Simulation summary

At the PET-OMAD-S (machine-learned potential) level, PdPtAl4 (space group P4/mmm) shows a transverse speed of sound in a polycrystal of 2.617 km/s and an elastic Debye temperature of 339.9 K. According to DFT-PBEsol, CuTaGe (space group I4/mmm) has a transverse speed of sound in a polycrystal of 2.598 km/s and an elastic Debye temperature of 355.8 K. At the HISS level, MgHgS2 (space group Pmn2_1) shows a transverse speed of sound in a polycrystal of 1.580 km/s and an elastic Debye temperature of 187.6 K. According to DFT-PBEsol, MgZnY4Sc2N2 (space group I4/mmm) has a transverse speed of sound in a polycrystal of 3.611 km/s and an elastic Debye temperature of 436.8 K.